compound, space group, functional, remark, energy of mixing from CdZnGeO4 and CdCuGeO4 in the Pmc21 structure [meV/atom]
Cd2ZnCuGe2O8, #6, DFT (PBEsol), doubtful: the cell and its end members may not have kept one structure, 3.008